Simulation summary

formula, functional, distance to the nearest Ag atom (at the step's foot) [Å], Bader charge (at the step's foot) [e], magnitude of its Hirshfeld spin moment (at the step's foot) [μB]
single Au atom adsorbed at the B step edge (triangular microfacet) of Ag(111), r²SCAN+rVV10, 2.71, -0.35, 0.00